Computed values

half-Heusler YNiBi by r²SCAN => net moment 0.00 μB/atom
orthorhombic Mg2PdPt4Zn3 [Pmmm, no. 47] by r²SCAN => phonon-limited resistivity at 300 K along the best direction 2.93 μΩ cm, ratio of the highest to the lowest resistivity by direction 2.28, phonon-limited resistivity at 77 K by Ziman's formula in r2SCAN 0.76 μΩ cm, rise of the phonon-limited resistivity with temperature at 300 K in r2SCAN 0.353 % per K, Drude lifetime of the electrons at 300 K in r2SCAN 29.0 fs, plasma energy in r2SCAN 6.47 eV
cubic LiScZrRu [F-43m, no. 216] by anisotropic Eliashberg theory in PBEsol => superconducting temperature by anisotropic Eliashberg theory 0.4 K
monoclinic BeGeF4 [P21, no. 4] by r²SCAN => net moment 0.00 μB/atom
Ba4Al4Si4H3 [P3m1] by r²SCAN => energy of formation -0.52 eV/atom
monoclinic Hg4TaCl6 [C2/m, no. 12] by r2SCAN+rVV10 => density 7.30 g/cm³, cohesive energy 2.77 eV/atom, states at Fermi level 0.125 per eV per atom
TaNi3 [Pmmn] by r²SCAN => density 12.36 g/cm³, energy above competing phases -68 meV/atom, cohesive energy 5.82 eV/atom, states at Fermi level 0.59 per eV per atom
rhombohedral Hg6(PF6)Te4F3 [R-3, no. 148] by HSE => computed band gap 3.80 eV
tetragonal NH4Cl3 [P-42m, no. 111] by HSE => computed band gap 3.08 eV
trigonal AgCd2NbF6 [P-31m, no. 162] by vdW-DF3-opt2 => density 5.67 g/cm³, energy above competing phases 63 meV/atom, states at Fermi level 0.09 per eV per atom
tetragonal Na5(CN2)2(N3) [I4/mmm, no. 139] by r2SCAN+rVV10 => density 2.19 g/cm³, energy above competing phases -3 meV/atom, cohesive energy 4.39 eV/atom
epsilon-diiron nitride, double counting: following, kelvin: 600 by PBEsol+DMFT at 600 K => magnetic ions' share of the states at the poorer edge of the gap by DMFT, taken as 0 if there is no gap or a wide band sets it 0.0 %